Calculations on Ca2Hf3Ir4Zr (C222, no. 21) with PBEsol yield a formation enthalpy of -0.7 eV/atom.

With HSE06, we obtain for Ag2Au2La (I4/mmm, no. 139) (remark: doubtful: it includes the strain energy of another functional's geometry) a formation enthalpy of -0.4 eV/atom.

Calculations on Pd substituting for Al in rhombohedral LaAlO3 (R-3c) (1 in 8) with RS-DDH yield a M_tot per cell of 1 μB.

With r2SCAN, we obtain for the (001) surface of GePtSb (P21/c, no. 14) (5.8 Å thick layer) a density of states N(E) averaged over approximately EF ± 0.2 eV of 0.212 states/eV per atom.